When AgAlTeSe (I2<sub>1</sub>2<sub>1</sub>2<sub>1</sub>) is calculated with BLYP, the conduction-band effective mass is 0.13 m0.
We ran HISS on KAg<sub>3</sub>ZrSe<sub>4</sub> (P-43m) and found that its conduction-band effective mass is 0.33 m0.
When BaPbCdO<sub>2</sub>Br<sub>2</sub> (Cm) is calculated with r2SCAN, the conduction-band effective mass is 0.91 m0.
When MgCu<sub>2</sub>SiSeTe<sub>3</sub> (Cm) is calculated with HSE06, the conduction-band effective mass is 0.17 m0.
When Li<sub>6</sub>S<sub>2</sub>Se (I4/mmm) is calculated with optB88-vdW (remark: doubtful), the conduction-band effective mass is 0.42 m0.
When Sn2PtS6 (P-31m) is calculated with r2SCAN+rVV10, the conduction-band effective mass is 0.69 m0.
When Sr<sub>2</sub>LaNbO<sub>6</sub> (C2/m) is calculated with BEEF-vdW (remark: doubtful), the conduction-band effective mass is 1.07 m0.
We ran LAK on CsLaSe2 (R-3m) and found that its conduction-band effective mass is 0.56 m0.
When HgZn<sub>2</sub>SSe<sub>2</sub> (Cm) is calculated with r2SCAN+D3(BJ)-ATM, the conduction-band effective mass is 0.10 m0.
We ran r2SCAN on Mg<sub>2</sub>Cd<sub>2</sub>STe<sub>3</sub> (Pmm2) and found that its conduction-band effective mass is 0.18 m0.
We ran HISS+SOC on KAuI2 (P63/mmc) and found that its conduction-band effective mass is 0.48 m0.
When InBN2 (I-42d) is calculated with PBEsol, the conduction-band effective mass is 0.32 m0.
We ran PBEsol on Zr<sub>4</sub>Rh<sub>4</sub>AsP<sub>3</sub> (P-43m) (remark: doubtful) and found that its conduction-band effective mass is 0.39 m0.
When Pb3Bi2S6 (R-3m) is calculated with r2SCAN+rVV10+SOC, the conduction-band effective mass is 0.31 m0.
When Hg<sub>2</sub>InAlCl<sub>4</sub> (Cm) is calculated with r2SCAN (remark: doubtful), the conduction-band effective mass is 0.68 m0.
When Sn2Cd3SSe4 (Imm2) is calculated with r2SCAN, the conduction-band effective mass is 0.40 m0.
We ran SCAN+rVV10 on InGa<sub>5</sub>As<sub>6</sub> (P31m) and found that its conduction-band effective mass is 0.04 m0.
We ran LDA+U on ZnHfO<sub>3</sub> (R-3) and found that its conduction-band effective mass is 0.40 m0.
We ran HSE06 on NaRbK<sub>2</sub>OI<sub>2</sub> (I4mm) and found that its conduction-band effective mass is 0.36 m0.
We ran r2SCAN on SrMg<sub>2</sub>Zr<sub>3</sub>N<sub>6</sub> (C2/m) (remark: doubtful) and found that its conduction-band effective mass is 0.36 m0.
We ran r2SCAN+D3(BJ) on Mg<sub>3</sub>GeSe<sub>4</sub> (I-42m) and found that its conduction-band effective mass is 0.52 m0.
When Cs<sub>4</sub>Ag<sub>2</sub>CuAuTe<sub>4</sub> (Imm2) is calculated with HSE12s, the conduction-band effective mass is 0.11 m0.
We ran vdW-DF3-opt1 on ZnAl<sub>2</sub>SnAs<sub>4</sub> (I-42m) and found that its conduction-band effective mass is 0.07 m0.
We ran r2SCAN on PbHg4S4Se (R3m) (remark: doubtful: the gap is so narrow that the bands may be inverted) and found that its conduction-band effective mass is 0.06 m0.